Calculated properties

* AlB2-type VB2 (P6/mmm), +1.5% [11-20] uniaxial strain: r²SCAN room-temperature resistivity 8.4 uOhm cm [experiment: unstrained VB2 (AlB2 type, P6/mmm): resistivity 23 μΩ cm]
* Al2NiRh (P4/mmm): MACE-MPA-0 (machine-learned potential) atomic volume 12.8 Å³/atom